| Crystal | System | Functional | Remark | Reaction energy (from the separated reactants to the adsorbed products) [eV] |
|---|---|---|---|---|
| amorphous HfO2 with 6.7 OH/nm² | reaction O-H* + CoCp2 → O-Co(C5H5)* + CpH (CoCp2 = bis(cyclopentadienyl)cobalt), supercell area of 1.19 nm² | optB88-vdW//r²SCAN+rVV10 | not checked against measurements; one patch of a glass that a learned potential made | -0.59 |
| bare TiN(100) | reaction [C2H5S2]* + Ru(EtCp)2 → EtCp* + [C2H5S2]Ru(EtCp)* (Ru(EtCp)2 = bis(ethylcyclopentadienyl)ruthenium) at a full inhibitor layer of 1,2-ethanedithiol (bound by ethanedithiol → C2H5S2* + ½ H2; 3.4 per nm²), less one molecule per cell,, 1.78 nm² cell | rev-vdW-DF2//r²SCAN+rVV10 | not checked against measurements; other bonds change too; the reference layer relaxed to a lower form | 0.34 |